DFT results

## Mg4NiCu2 in R-3m, neutral Cu interstitial, 28-atom cell, from the pure elements
PBEsol results
E<sub>f</sub>: -0.21 eV